Formula & Symmetry & System & Functional & Remark & Result \\
\hline
Ca$_2$MnO$_4$ & - & (010)-oriented slab, approximately 14 Å thick, indexed in the ordered unit cell, with Mg on the outermost Ca sites & HSEsol & - & magnetic moment 0.43 μB/atom \\
CoC4N6 & P42/mnm & - & HSEsol & - & magnetic moment 0.27 μB/atom \\
BiLuO$_2$ & R$\bar{3}$m, No. 166 & - & vdW-DF-cx & - & minimum optical phonon frequency ω$_{min}$ at the Γ point (imaginary modes negative) 49.24 cm-1 \\
Pb$_3$Yb(111) surface & Pm$\bar{3}$m, No. 221 & t$_{film}$ = 8.3 Å & PBEsol & - & workfunction 3.73 eV \\
AtCaHO & C2/m, No. 12 & $\mathrm{Te_{At}}$, sublattice concentration 1/8 & DD-RSH-CAM & - & calculated largest energy gap near the Fermi level 3.232 eV; calculated energy gap between occupied and unoccupied states 0.000 eV \\
Ga$_2$NiRh$_3$ & P$\bar{3}$m1, No. 164 & - & r2SCAN & - & V/N 13.2 Å³/atom \\
CaIrLa$_2$(11$\bar{2}$0) surface & R$\bar{3}$m, No. 166 & t$_{film}$ = 4.1 Å & BEEF-vdW & doubtful: it includes the strain energy of another functional's geometry & E$_{surf}$ 0.79 J/m2 \\
Ga$_2$N$_8$Sc$_5$Y & Cm, No. 8 & neutral $\mathrm{V_{N}}$ (site 8 of 8), pure-element reservoirs, 48-atom supercell & r²SCAN+D3(BJ)+SOC & - & formation energy E$_f$ 4.45 eV \\